Computed values

An O atom (of a hydroxyl; neighbours In at 2.24 Å (which has 6 O), In at 2.37 Å (6 O), In at 2.46 Å (6 O); H at 0.971 Å; 0.97 Å from the defect) at interstitial H (charge +1; as a hydroxyl; nearest metals In at 2.7 Å, Zn at 2.7 Å, In at 2.8 Å, In at 2.9 Å and In at 3.2 Å) in amorphous InZnO_x (In/Zn = 5/1) (broadening width 1 eV, energies corrected to reproduce the experimental peak in ZnO) was studied in r2SCAN with half a core hole (remark: not checked against measurements; a learned potential made the glass; includes a lasting rearrangement of the glass), where its O K-edge σ_abs at peak 1 of 2 equals 1.27 Mb and its cross section at the 2nd of 2 maxima in the O K-edge NEXAFS equals 1.20 Mb.

Within r2SCAN molecular dynamics, one impact of a neutral 50 eV Ar atom on fluorinated (1̄11)-oriented surface of monoclinic-phase HfO₂ with fluorine at 18.3 atoms per square nanometre (incident at 75° from the normal, on a line that passes 0.66 Å from F 1.8 Å above the top and 1.29 Å from F 1.0 Å above the top, slab at 0 K) (remark: not checked against measurements; one trajectory, not a mean) is found to have a count of broken slab bonds among the remaining atoms after relaxation of 1 and a count of newly formed bonds among the remaining slab atoms after relaxation of 3.

a single Mn adatom at a B step (with a triangular microfacet) of Hf(0001) was studied in r2SCAN+rVV10 (remark: this method missed its lab check on barriers; functionals disagree on its spin; the slab's magnetism may be an artefact), where its E_d for hopping along the lower side of the step edge equals 0.263 eV, its interlayer hopping barrier E_a, upper step edge → lower terrace equals 1.003 eV and its step-down diffusion barrier via atomic exchange, relative to the upper-edge site equals 0.634 eV.

Within rev-vdW-DF2, CH₂CHCH* → CHCHCH* + H* on the Si/Ti-terminated C54-TiSi₂(131) surface (lattice parameters a < b < c) is found to have a length of the breaking C-H bond in the transition state of 1.44 Å, a modulus of the imaginary harmonic frequency of the transition structure on a rigid slab of 646 cm-1, a net atomic Bader charges summed over the adsorbate in the transition state of -1.90 e and an E_ZPE(TS) − E_ZPE(IS) of -0.14 eV.

A surface Ti atom (bonded to 5 N, and to C of the adsorbate; 0.1 Å above the adsorbate-free surface's top heavy atom) beside the adsorbed product of the step AlMe3 → AlMe2* + Me* on bare TiN(100) (coverage 0.86 per nm²) was studied in RPBE ΔSCF on r2SCAN+rVV10 geometries (remark: its lab check passed, but had no case like this; the program warned about the relaxation's electronic state; the product may have lower forms), where its binding energy offset of the titanium 2p3/2 photoemission peak from the substrate's own peak equals 0.28 eV.

Within harmonic transition-state theory on rev-vdW-DF2, the reaction AlH3(N(CH3)3)* → AlH3* + N(CH3)3* on Al-terminated γ-TiAl(110) precovered with 3.7 N(CH3)2 per nm² (surface cell area 1.37 nm²) (remark: this method missed its lab check on clean surfaces' barriers; the layer rearranges into a higher form than its reference, and a lower one may exist; an adsorbed state may be short-lived; the barrier may be far too high, as the path may not begin at the reactant's lowest pose; the barrier may be far too high, as the top wasn't joined to the reactant; no saddle, as the path falls straight to the products; may be too fast, as any rise to the separated fragments isn't counted) is found to have a log₁₀ of the forward rate constant k_f (s⁻¹) at 200 °C of 6.4, a log₁₀ of the forward rate constant k_f (s⁻¹) at 300 °C of 7.5 and a log₁₀ of the forward rate constant k_f (s⁻¹) at 400 °C of 8.2.

Within DD-PBE0 on HSE06 geometries, a defect pair of aluminum incorporated on the silicon sublattice and fluorine incorporated on the carbon sublattice in 4H-carborundum (4H polytype, charge +1, spin 1/2, on the hexagonal site of Si and the quasi-cubic site of C, about Cs symmetry, nucleus: Si with 4 C at 1.87 to 1.89 Å, 3.08 Å from the atom with the most spin) (remark: this charge is never the stable one; the isotropic part lacks core polarization) is found to have a ²⁹Si isotropic hyperfine coupling constant of -25.5 MHz and a ²⁹Si anisotropic hyperfine parameter b (with A∥ = a + 2b) of -0.67 MHz.

Within DFT (PBEsol), the band of the antisymmetric Si-H stretch of SiH2 bonded to Cl and O (one mode per cell) at the reacting site after the step O-SiMe3* + SiH2Cl2 → O-SiH2Cl* + SiMe3Cl (earlier: SiMe3(NMe2) binds at O-H and loses NMe2 as HNMe2) on hydroxylated (101) face of α-cristobalite SiO₂ with 4.9 OH nm⁻² present as single silanols (cell area 1.6 nm²) (remark: not checked against measurements; the product may have lower forms; rough, from few k-points) is found to have an integrated IR absorption intensity per cell, summed over both in-plane polarisations of 100 km/mol.

the reaction O3* → O2* + O* on Ni(111) was studied in optB88-vdW//rev-vdW-DF2 (remark: the same calculation in rev-vdW-DF2 missed its lab check; a stray imaginary mode, so a lower structure may lie near; it probably has a faster way to split; no saddle, as the path falls straight to the products; further bonds break past the saddle), where its E_a along the proposed path (from the adsorbed reactant) equals 0.00 eV.

Within r2SCAN+rVV10//rev-vdW-DF2, the reaction Ni(tmeda)Cl2* → NiCl2* + tmeda* on Al/Ni-terminated NiAl(110) precovered with 21.9 Ni per nm² (1.64 nm² cell, tmeda: tetramethylethylenediamine) (remark: the same calculation in rev-vdW-DF2 missed its lab check on clean surfaces' barriers; may include the slab's own magnetism; the program warned about an electronic state; an adsorbed state may be short-lived; the path may rise further; only an estimate, as no saddle converged; may be bound too weakly, as this method favours another spin; the top lies below the separated reactants or products) is found to have a forward barrier E_a,fwd, referenced to the adsorbed reactant of -0.02 eV.

Within DFT (PBEsol), rutile-structured TiO₂ with 1 strontium substituted for titanium and 1 missing oxygen atom per 12 formula units (lowest-energy arrangement identified, unstressed, P1, a ≤ b in the ideal rutile setting, single-domain constant-strain response at 0 K) (remark: the same calculation in r2SCAN+rVV10 missed its lab check; the rutile cell is probably only metastable; the rutile cell is partly reconstructed; the rutile cell can't hold a distortion that may lower it; the cell is polar, so this may be a frozen ferroelectric's response; undoped rutile TiO2 comes out much too soft) is found to have an average static dielectric constant of 64.0, an ε_a(0) of 59.1, a static dielectric constant along b of 67.9 and a static dielectric tensor component ε_cc of 65.0.

The etch step *Ta + *OH + HBr(g) → *Ta-Br + H2O(g) (HBr turning OH into H2O) on a-Ta₂O₅ (4.7 OH/nm²) (before the step the site Ta has bonds to O of 1.86, 1.90, 1.93, 1.97, 2.16 and 2.17 Å, 1.27 nm² slab cell) was studied in RPBE//r2SCAN+rVV10 (remark: not checked against measurements; a barrierless path may exist; a higher saddle may lie on the way; one patch of a glass that a learned potential made; the saddle covers only a later part of the step; the surface is metastable, as it has a lower form), where its activation energy barrier with the start of the path taken as zero equals 0.27 eV and its energy of the transition state with respect to the infinitely separated reactants equals -0.08 eV.

Within LAK on r2SCAN geometries, As-site-doped AlAs (F-43m) with 3.4×10²⁰ S atoms per cm³ (1.56% of that sublattice) (neutral dopants arranged periodically, fixed undoped r2SCAN cell, without spin-orbit interaction) (remark: the same calculation in HSE06 missed its lab check) is found to have a computed doping-induced band gap change between the host-like band edges of -0.008 eV.

A defect pair of carbon incorporated on the nitrogen sublattice and magnesium incorporated on the boron sublattice in c-boron nitride (charge +1, spin 1/2, about C1 symmetry, nucleus: N with 3 B at 1.50 to 1.52 Å and 1 Mg at 1.86 Å, 2.91 Å from the atom with the most spin) was studied in r2SCAN on HSE06 geometries (remark: probably depends on the cell's size; in a test radical the isotropic part was over 25% off the all-electron value), where its ¹⁴N isotropic hyperfine coupling constant equals 2.93 MHz and its dipolar hyperfine coupling T of ¹⁴N (A∥ = A_iso + 2T) equals 3.40 MHz.

Within rev-vdW-DF2//r2SCAN+rVV10, the removal of one surface atom as AlF3(g) on surface obtained from clean α-Al₂O₃(11̄02) by exchanging 1.6 O/nm² for 2 F apiece (1.22 nm² surface cell) (remark: not checked against measurements; a rebuilt layer, which a real surface needn't reach; an upper bound) is found to have an energy cost of removal at the easiest site found, with any ligands abstracted from the surface of 6.42 eV.

One impact of a neutral 25 eV Cl atom on Si₃N₄ (amorphous, rearranged, with NH₂ and NH) (at normal incidence, lateral offsets 1.12 Å from N (4.2 Å down from the top) and 0.41 Å from Si (5.2 Å down from the top), surface at 0 K) was studied in PBEsol on r2SCAN geometries (remark: not checked against measurements; one trajectory, not a mean; a learned potential made the glass), where its lasting energy change of the relaxed slab holding the Cl and whatever left it, at rest, relative to the untouched slab and the free projectile equals -1.49 eV.

An O atom (bonded to 2 Ga and 1 Zn; 3.36 Å from the defect) at an O vacancy (charge 0; the missing O was bonded to 1 Ga and 3 Zn; nearest metals Zn at 1.6 Å, Ga at 1.6 Å, Zn at 2.4 Å, Zn at 2.4 Å and Ga at 3.2 Å) in amorphous GaZnO_x (Ga/Zn = 1/5) was studied in DFT (r2SCAN) (remark: such values missed their lab check; a learned potential made the glass), where its electric quadrupole coupling constant C_Q of the O-17 nucleus equals 4.71 MHz and its EFG tensor asymmetry equals 0.44.

Within ωB97X-D3(BJ), the exit-channel complex of the gas-phase silylation Zr(N(CH₃)₂)4 + Si₂H₆ ⟶ Zr(N(CH₃)₂)3(SiH₃) + SiH₃N(CH₃)₂ (spin singlet) is found to have a molar entropy at 298 K and 1 bar referenced to the isolated reactants of -193.5 J/(mol K) and a net Hirshfeld charge on the first reactant moiety of 0.15 e.

a regular O atom near the interface of Al2O3 on cation-terminated In0.5Ga0.5As(001) (0.8 Å into the amorphous Al2O3 from interface 2, the lower cation-terminated (001) face of In0.5Ga0.5As against Al2O3, total charge +1, reaction: H in a bond of the channel → H on the interface's O) was studied in HISS (remark: one path at one site in one model; the bonds that change differ from those named; not checked against measurements), where its activation energy of the forward reaction equals 1.11 eV.

A Si atom (bonded to 4 Si at 2.34 to 2.36 Å; 3.0 Å from the defect's centre; 6.5 Å into the Si from the interface) at interstitial H (charge +1; 7.0 Å into the Si from the interface) in a stack of SiO₂ on (001) silicon was studied in HSE06 ΔSCF (remark: atoms' shifts narrowly missed their lab check; one small model of the interface; the frozen core made Si's shifts 12% too large in test molecules), where its Si 2p binding energy shift with respect to the same atom without the defect equals 0.43 eV.

Within HSE06 ΔSCF on r2SCAN geometries, an O atom (neighbours Ga at 1.86 Å (which has 4 O), In at 2.08 Å (6 O), In at 2.20 Å (6 O); 2.85 Å from the defect) at an O vacancy holding one H (charge -1; as H on metal; the missing O was bonded to 1 In, 1 Ga and 2 Zn; nearest metals Ga at 2.0 Å, Zn at 2.1 Å, Zn at 2.1 Å, In at 2.5 Å and Ga at 3.3 Å) in amorphous In-Ga-Zn-O (In:Ga:Zn = 3:1:2) (remark: not checked against measurements; a learned potential made the glass; it may ionize in a larger cell; metals trap two of the electrons, and in HSE06 such forms are almost never as stable as charge +1; without the cell's charged background, about 0.2 eV higher per unit of positive charge) is found to have an O 1s chemical shift in binding energy, referenced to the average of all O sites in the defect-free film of -0.28 eV.

Within LAK on r2SCAN geometries, a Ga atom (bonded to 4 O; 3.21 Å from the defect) at an O vacancy (charge 0; the missing O was bonded to 2 In, 1 Ga and 1 Zn; nearest metals Zn at 1.7 Å, Ga at 2.0 Å, In at 2.4 Å, In at 2.6 Å and Ga at 3.2 Å) in amorphous In-Ga-Zn-O (In:Ga:Zn = 4:1:1) (remark: such values missed their lab check; a learned potential made the glass) is found to have a ⁷¹Ga quadrupole coupling C_Q (eQV_zz/h) of 15.5 MHz.

A Ga atom (bonded to 5 O; 3.29 Å from the defect) at interstitial H (charge -1; as a hydroxyl; nearest metals Ga at 2.5 Å, Ga at 2.7 Å, Ga at 3.1 Å, Ga at 3.3 Å and Ga at 3.3 Å) in amorphous GaZnO_x (Ga/Zn = 2/1) was studied in DFT (r2SCAN) (remark: not checked against measurements; a learned potential made the glass; metals trap two of the electrons; includes a lasting rearrangement of the glass; without the cell's charged background, about 0.2 eV higher per unit of positive charge; with the core hole its sign may differ), where its initial-state gallium 1s core-electron binding energy minus its mean value in the film without defects equals -0.12 eV and its initial-state contribution to the Ga 1s binding energy shift, referenced to the same atom with no defect present equals -0.09 eV.

the gas-phase ion-pair formation e⁻ + CoCp(py) → Co(py)⁺ + Cp⁻ + e⁻ (py: pyridine) was studied in r2SCAN-D4//ωB97X-D3(BJ) (remark: not checked against measurements), where its 0 K thermochemical threshold energy equals 7.82 eV.

The ligand transfer F* + Al(C2H5)3 → C2H5* + AlF(C2H5)2, which hands C2H5 to a top Al atom (originally bonded to 5 F) on alpha-AlF₃ (011̄2), 5-fold coordinated site (1.92 nm² surface cell) was studied in ωB97M-V//r2SCAN+rVV10 (remark: r2SCAN+rVV10 missed its lab check on barriers; a higher saddle may lie on the way; a lower path may exist), where its ΔE‡ relative to the adsorbed state equals 0.80 eV, its E_TS − E_separated reactants equals -1.42 eV and its reverse activation barrier relative to an intermediate equals 0.15 eV.

the Langmuir–Hinshelwood step cyclo[C(CH₂)CHCHCHCH](a) + O(a) → cyclo[C(CH)CHCHCHCH](a) + OH(a) over Rh(100) was studied in harmonic transition-state theory on RPBE//rev-vdW-DF2, where its log10(k_f/s⁻¹) at 200 °C, per site at unit coverages equals -2.1, its log10(k_f/s⁻¹) at 300 °C, per site at unit coverages equals 0.5, its log10(k_f/s⁻¹) at 400 °C, per site at unit coverages equals 2.3 and its log10 of the reverse rate coefficient in s⁻¹ per surface site at 300 °C, for unit coverages of the reacting species equals 3.1.

Within r2SCAN+rVV10 with HSE06 band edges + a polaron self-interaction correction, silver incorporated on the magnesium sublattice in cubic Mg₃CdTe₄ (space group P4̄3m) (ordered alloy) (remark: spin-orbit coupling matters here, and is left out; less sure for a partly filled d or f shell; may be too deep; the host's gap may be too narrow; this method missed its lab check) is found to have a (1-/0) level relative to the valence band maximum of 0.88 eV and a (1-/0) level's depth below the conduction band minimum of 1.88 eV.

Within DD-r2SCAN, Se on Si's site next to Sn on Si's site in diamond cubic Si (space group Fd-3m) (net spin 1 μB at charge +1 and 0 μB at charge 0) (remark: such values missed their lab check) is found to have a vertical luminescence energy for conduction-band electron capture, initial defect charge +1 of 0.22 eV, an optical ionization energy (vertical) for electron detrapping from charge 0 of 0.26 eV, a vertical optical emission energy, defect to valence band, charge 0 before capture of 0.89 eV and an E_abs for hole photoemission to the valence band from q = +1 (vertical) of 0.93 eV.

Within rev-vdW-DF2, an isolated Hf adatom on the bare MgO(100) surface (remark: the same calculation in r2SCAN+rVV10 missed its lab check on barriers; the program warned about an electronic state; assumes that the spin changes freely along the path) is found to have a hopping diffusion barrier E_hop along the lowest-barrier direction of 0.794 eV.

Within PBE0-D3(BJ)//ωB97X-D3(BJ), the gas-phase TaHCl₄ + AlH₃ ligand-exchange product complex before dissociation into TaH₂Cl₃ and AlH₂Cl (spin singlet) (remark: not checked against measurements) is found to have a relative enthalpy at 298 K (vs. separated reactants) of -162.4 kJ mol⁻¹.

The removal of one surface atom as SnBr4(g) on rutile SnO₂ with 2.3 substitutions per nm² (2 Br for one O) on its originally clean (110) facet (1.29 nm² surface cell) was studied in HSE06//r2SCAN+rVV10 (remark: not checked against measurements; an upper bound; sensitive to the slab's thickness), where its energy cost of removal at the easiest site found, with any ligands abstracted from the surface equals 6.79 eV.

An O atom (bonded to 3 In; 2.05 Å from the defect) at interstitial H (charge +1; as a hydroxyl; nearest metals In at 2.4 Å, In at 2.6 Å, Ga at 2.8 Å, In at 2.8 Å and In at 3.0 Å) in amorphous In-Ga oxide (In:Ga = 3:1) was studied in LAK on r2SCAN geometries (remark: such values missed their lab check; a learned potential made the glass; includes a lasting rearrangement of the glass), where its electric quadrupole coupling constant C_Q of the O-17 nucleus equals 5.46 MHz.